DFT results

Within r2SCAN, Ge-substituted GaSb (F-43m, 3.12% Ge occupancy on the Ga site, 5.5×10²⁰ cm⁻³) (non-SOC calculation, ordered array of charge-neutral dopants, undoped r2SCAN+rVV10 cell parameters) (remark: the same calculation in HSE06 missed its lab check) is found to have a calculated band gap change of the undoped host at the same electron concentration in a jellium background of 0.000 eV.
Within TASK on r2SCAN geometries, GaSb (F-43m) with Sn on 1.56% of the Ga sites (2.7×10²⁰ cm⁻³) (periodic array of neutral dopants, at the undoped r2SCAN+rVV10 lattice, no spin-orbit coupling) (remark: the same calculation in HSE06 missed its lab check) is found to have a calculated band gap change of the undoped host at the same electron concentration in a jellium background of -0.001 eV.
Within LAK on r2SCAN geometries, InGaZnO4 in the R3m structure with 11.1% Tl occupancy of the Zn positions (dopant density 1.4×10²¹ cm⁻³) (non-SOC calculation, crystal with distinct Ga and Zn layers, ordered array of charge-neutral dopants, undoped lattice constants from r2SCAN) (remark: the same calculation in HSE06 missed its lab check) is found to have a calculated band gap change of the undoped host at the same electron concentration in a jellium background of 0.017 eV, a shift of the absorption edge to higher energy in the dopant-free host with the same number of extra electrons in jellium of 1.343 eV, a Drude effective mass of the pure host with as many conduction electrons on a homogeneous positive background of 0.465 mₑ and an unscreened plasma energy ħω_p of the undoped host at the same electron density in jellium of 2.01 eV.
Within TASK on r2SCAN geometries, wurtzite CdS (P63mc) with Cl on 2.78% of the S sites (5.5×10²⁰ cm⁻³) (periodic array of neutral dopants, at the undoped r2SCAN+rVV10 lattice, no spin-orbit coupling) (remark: the same calculation in HSE06 missed its lab check) is found to have a calculated band gap change of the undoped host at the same electron concentration in a jellium background of -0.049 eV, a shift of the absorption edge to higher energy in the dopant-free host with the same number of extra electrons in jellium of 0.926 eV, a Drude effective mass of the pure host with as many conduction electrons on a homogeneous positive background of 0.394 mₑ and an unscreened plasma energy ħω_p of the undoped host at the same electron density in jellium of 1.39 eV.
cubic SrTiO3 (Pm-3m) with Cl on 2.08% of the O sites (1.0×10²¹ cm⁻³) (periodic array of neutral dopants, at the undoped r2SCAN lattice, no spin-orbit coupling) was studied in r2SCAN (remark: the same calculation in HSE06 missed its lab check; forms that distort the whole host were lower), where its calculated band gap change of the undoped host at the same electron concentration in a jellium background equals 0.088 eV, its Drude effective mass of the pure host with as many conduction electrons on a homogeneous positive background equals 0.740 mₑ and its unscreened plasma energy ħω_p of the undoped host at the same electron density in jellium equals 1.40 eV.
Within TASK on r2SCAN geometries, Si-substituted BAs (F-43m, 1.56% Si occupancy on the As site, 5.7×10²⁰ cm⁻³) (neutral dopants in a periodic supercell, undoped r2SCAN lattice parameters, without SOC) (remark: the same calculation in HSE06 missed its lab check) is found to have a calculated bandgap shift of the undoped host with the same number of holes and a uniform compensating background of 0.010 eV, a hole optical mass in the jellium-doped pure host at equal carrier density of 0.292 mₑ and an unscreened ħω_p (undoped host, same hole concentration in jellium) of 1.64 eV.
Within LAK on r2SCAN geometries, heavily germanium-doped ZnO (P63mc, 2.78% of the zinc replaced, 1.2×10²¹ dopant atoms/cm³) (periodically repeated neutral impurity with 3m point symmetry, at the pure host's r2SCAN lattice constants, SOC not included) (remark: the same calculation in HSE06 missed its lab check; another form is close in energy, and other methods may prefer it) is found to have a calculated band gap change of the undoped host at the same electron concentration in a jellium background of -0.022 eV, a shift of the absorption edge to higher energy in the dopant-free host with the same number of extra electrons in jellium of 1.842 eV, a Drude effective mass of the pure host with as many conduction electrons on a homogeneous positive background of 0.561 mₑ and an unscreened plasma energy ħω_p of the undoped host at the same electron density in jellium of 2.41 eV.
Within r2SCAN, Li-substituted ZnSe (F-43m, 3.12% Li occupancy on the Zn site, 6.9×10²⁰ cm⁻³) (neutral dopants in a periodic supercell, undoped r2SCAN lattice parameters, without SOC) (remark: the same calculation in HSE06 missed its lab check) is found to have a calculated bandgap shift of the undoped host with the same number of holes and a uniform compensating background of 0.019 eV, a shift of the absorption edge to higher energy in the dopant-free host with the same number of holes in jellium of 0.290 eV, a hole optical mass in the jellium-doped pure host at equal carrier density of 0.698 mₑ and an unscreened ħω_p (undoped host, same hole concentration in jellium) of 1.16 eV.
In2O3 (Ia-3) with Se on 6.25% of the In sites (1.9×10²¹ cm⁻³) (periodic array of neutral dopants, site beside 6 O, at the undoped r2SCAN lattice, site symmetry 1, no spin-orbit coupling) was studied in HSE06 on r2SCAN geometries (remark: this method missed its lab check; another form is close in energy, and other methods may prefer it), where its calculated band gap change of the undoped host at the same electron concentration in a jellium background equals -0.203 eV, its shift of the absorption edge to higher energy in the dopant-free host with the same number of extra electrons in jellium equals 1.597 eV, its Drude effective mass of the pure host with as many conduction electrons on a homogeneous positive background equals 0.428 mₑ and its unscreened plasma energy ħω_p of the undoped host at the same electron density in jellium equals 2.48 eV.
Within r2SCAN, Be-substituted AlP (F-43m, 1.56% Be occupancy on the Al site, 3.8×10²⁰ cm⁻³) (neutral dopants in a periodic supercell, undoped r2SCAN lattice parameters, without SOC) (remark: the same calculation in HSE06 missed its lab check) is found to have a calculated bandgap shift of the undoped host with the same number of holes and a uniform compensating background of 0.013 eV, a hole optical mass in the jellium-doped pure host at equal carrier density of 0.628 mₑ and an unscreened ħω_p (undoped host, same hole concentration in jellium) of 0.913 eV.
AlP (F-43m) with Zn on 3.12% of the Al sites (7.6×10²⁰ cm⁻³) (periodic array of neutral dopants, at the undoped r2SCAN lattice, no spin-orbit coupling) was studied in TASK on r2SCAN geometries (remark: the same calculation in HSE06 missed its lab check), where its calculated bandgap shift of the undoped host with the same number of holes and a uniform compensating background equals 0.030 eV, its hole optical mass in the jellium-doped pure host at equal carrier density equals 0.633 mₑ and its unscreened ħω_p (undoped host, same hole concentration in jellium) equals 1.29 eV.
c-BN:Be (F-43m) with Be_B on 6.25% of B sites, 5.3×10²¹ cm⁻³ (neutral dopants in a periodic supercell, undoped r2SCAN lattice parameters, without SOC) was studied in TASK on r2SCAN geometries (remark: the same calculation in HSE06 missed its lab check), where its calculated bandgap shift of the undoped host with the same number of holes and a uniform compensating background equals 0.115 eV, its hole optical mass in the jellium-doped pure host at equal carrier density equals 0.729 mₑ and its unscreened ħω_p (undoped host, same hole concentration in jellium) equals 3.17 eV.
Within r2SCAN, Si3Ge (P-4m2) with Te on 0.521% of the Si sites (1.9×10²⁰ cm⁻³) (ordered alloy, periodic array of neutral dopants, site beside 2 Si and 2 Ge, at the undoped r2SCAN lattice, site symmetry mm2, no spin-orbit coupling) (remark: the same calculation in HSE06 missed its lab check; another form is close in energy, and other methods may prefer it) is found to have a calculated band gap change of the undoped host at the same electron concentration in a jellium background of 0.001 eV.
Within HSE06 on r2SCAN geometries, heavily silicon-doped GaSb (F-43m, 1.1×10²¹ dopant atoms/cm³ on 6.25% of the gallium sites) (non-SOC calculation, ordered array of charge-neutral dopants, undoped r2SCAN+rVV10 cell parameters) (remark: this method missed its lab check) is found to have a calculated band gap change of the undoped host at the same electron concentration in a jellium background of -0.010 eV.
heavily tellurium-doped GaP (F-43m, 1.5×10²¹ dopant atoms/cm³ on 6.25% of the phosphorus sites) (neutral dopants in a periodic supercell, undoped r2SCAN lattice parameters, without SOC) was studied in LAK on r2SCAN geometries (remark: the same calculation in HSE06 missed its lab check), where its calculated band gap change of the undoped host at the same electron concentration in a jellium background equals -0.001 eV.
c-SrTiO3:Y (Pm-3m) with Y_Sr on 12.5% of Sr sites, 2.1×10²¹ cm⁻³ (neutral dopants in a periodic supercell, undoped r2SCAN lattice parameters, without SOC) was studied in r2SCAN (remark: the same calculation in HSE06 missed its lab check; forms that distort the whole host were lower), where its calculated band gap change of the undoped host at the same electron concentration in a jellium background equals 0.177 eV, its Drude effective mass of the pure host with as many conduction electrons on a homogeneous positive background equals 0.790 mₑ and its unscreened plasma energy ħω_p of the undoped host at the same electron density in jellium equals 1.91 eV.
N-substituted CdTe (F-43m, 6.25% N occupancy on the Te site, 9.0×10²⁰ cm⁻³) (non-SOC calculation, ordered array of charge-neutral dopants, undoped r2SCAN+rVV10 cell parameters) was studied in LAK on r2SCAN geometries (remark: the same calculation in HSE06 missed its lab check), where its calculated bandgap shift of the undoped host with the same number of holes and a uniform compensating background equals 0.014 eV, its shift of the absorption edge to higher energy in the dopant-free host with the same number of holes in jellium equals 0.385 eV, its hole optical mass in the jellium-doped pure host at equal carrier density equals 0.649 mₑ and its unscreened ħω_p (undoped host, same hole concentration in jellium) equals 1.39 eV.
Within r2SCAN, Se-substituted GaSb (F-43m, 3.12% Se occupancy on the Sb site, 5.5×10²⁰ cm⁻³) (non-SOC calculation, ordered array of charge-neutral dopants, undoped r2SCAN+rVV10 cell parameters) (remark: the same calculation in HSE06 missed its lab check) is found to have a calculated band gap change of the undoped host at the same electron concentration in a jellium background of 0.000 eV.
Within LAK on r2SCAN geometries, Br-substituted ZnTe (F-43m, 1.56% Br occupancy on the Te site, 2.8×10²⁰ cm⁻³) (non-SOC calculation, ordered array of charge-neutral dopants, undoped r2SCAN+rVV10 cell parameters) (remark: the same calculation in HSE06 missed its lab check) is found to have a calculated band gap change of the undoped host at the same electron concentration in a jellium background of -0.003 eV.
heavily selenium-doped GaSb (F-43m, 1.1×10²¹ dopant atoms/cm³ on 6.25% of the antimony sites) (non-SOC calculation, ordered array of charge-neutral dopants, undoped r2SCAN+rVV10 cell parameters) was studied in LAK on r2SCAN geometries (remark: the same calculation in HSE06 missed its lab check), where its calculated band gap change of the undoped host at the same electron concentration in a jellium background equals -0.008 eV.
Zn-doped InAlP2 (P-4m2, 3.12% of In sites substituted, 3.4×10²⁰ cm⁻³) (ordered-alloy model without spin-orbit coupling, periodic arrangement of neutral dopant atoms, undoped bulk r2SCAN cell dimensions) was studied in r2SCAN (remark: the same calculation in HSE06 missed its lab check), where its calculated bandgap shift of the undoped host with the same number of holes and a uniform compensating background equals 0.014 eV, its hole optical mass in the jellium-doped pure host at equal carrier density equals 0.590 mₑ and its unscreened ħω_p (undoped host, same hole concentration in jellium) equals 0.892 eV.
heavily beryllium-doped AlAs (F-43m, 1.4×10²¹ dopant atoms/cm³ on 6.25% of the aluminum sites) (neutral dopants in a periodic supercell, undoped r2SCAN lattice parameters, without SOC) was studied in r2SCAN (remark: the same calculation in HSE06 missed its lab check), where its calculated bandgap shift of the undoped host with the same number of holes and a uniform compensating background equals 0.049 eV, its hole optical mass in the jellium-doped pure host at equal carrier density equals 0.583 mₑ and its unscreened ħω_p (undoped host, same hole concentration in jellium) equals 1.80 eV.
2H-MoSe2 (P63/mmc) with Sb on 1% of the Se sites (3.2×10²⁰ cm⁻³) (bulk layered crystal, periodic array of neutral dopants, at the undoped r2SCAN+rVV10 lattice, no spin-orbit coupling) was studied in LAK on r2SCAN+rVV10 geometries (remark: the same calculation in HSE06 missed its lab check), where its calculated bandgap shift of the undoped host with the same number of holes and a uniform compensating background equals 0.001 eV, its hole optical mass in the jellium-doped pure host at equal carrier density equals 0.945 mₑ and its unscreened ħω_p (undoped host, same hole concentration in jellium) equals 0.686 eV.
Within LAK on r2SCAN geometries, MgZnO2 (Pmc21) with Hf on 3.12% of the Mg sites (6.6×10²⁰ cm⁻³) (ordered alloy, periodic array of neutral dopants, at the undoped r2SCAN lattice, no spin-orbit coupling) (remark: the same calculation in HSE06 missed its lab check) is found to have a calculated band gap change of the undoped host at the same electron concentration in a jellium background of -0.011 eV, a shift of the absorption edge to higher energy in the dopant-free host with the same number of extra electrons in jellium of 1.085 eV, a Drude effective mass of the pure host with as many conduction electrons on a homogeneous positive background of 0.504 mₑ and an unscreened plasma energy ħω_p of the undoped host at the same electron density in jellium of 1.90 eV.